DFT results

At the vdW-DF3-opt1 level, Nb3Ag2 (space group I4/mmm) shows a DOS within ~0.2 eV of E_F of 0.679 states/eV per atom. At the DFT (r2SCAN) level, a neutral Cu vacancy in Ta4CuGa (space group I422) (24-site supercell, all Δμ = 0 relative to the elemental phases) shows a defect formation energy of 2.4 eV. According to DFT (PBEsol), a Ca-on-Yb substitution in YbRhIn5 (space group P4/mmm) (1 of 4 replaced) (remark: doubtful) has a DOS within ~0.4 eV of E_F of 1.103 states/eV per atom. According to DFT (r2SCAN), a neutral O interstitial defect in Hf4Zr4CN7 (space group Cm) (supercell size: 48 atoms) has a maximum host-atom displacement of 0.306 Å. According to HSEsol, neutral W on the Co site in WMoRu5Co (space group Amm2) (supercell size: 32 atoms) has a DOS within ~0.4 eV of E_F of 0.617 states/eV per atom. At the DFT (r2SCAN) level, neutral In on the Au site (site 4 of 4) in Au9CuIn2 (space group P4/mmm) (24-site supercell, all Δμ = 0 relative to the elemental phases) (remark: doubtful) shows a defect formation energy of 0.0 eV. According to r2SCAN+rVV10, Ba2Nb2O7 (space group C2/m) has a formation energy of -3.1 eV per atom. According to PET-MAD-S 1.6 (machine-learned potential), the neutral Sb self-interstitial in Pd7InSb2As2 (space group C2/m) (48-site supercell, all Δμ = 0 relative to the elemental phases) has a defect formation energy of 0.8 eV. According to DFT (r2SCAN), a Ta-on-Ti substitution in TiMnCu4Ga2 (space group P4/mmm) (1 of 4 replaced) has a DOS within ~0.4 eV of E_F of 0.325 states/eV per atom, a spin polarization near E_F of 11.01 %, a total magnetic moment per cell of 17.07 Bohr magnetons and a highest spin moment of any atom of 3.964 Bohr magnetons. According to BEEF-vdW, the (010) surface of VMoAs4 (space group Cm) (9.8 Å film) has a DOS within ~0.2 eV of E_F of 0.506 states/eV per atom. According to DFT (PBEsol), USbSe(100) (space group P4/nmm) (t_film = 8.2 Å) (remark: doubtful: differences from other cells or methods may come from unequal k-meshes, smearings or other settings) has a highest spin moment of any atom of 2.186 Bohr magnetons. At the DFT (r2SCAN) level, SnSi8C (space group R3m) (remark: doubtful) shows a DOS within ~0.2 eV of E_F of 0.107 states/eV per atom.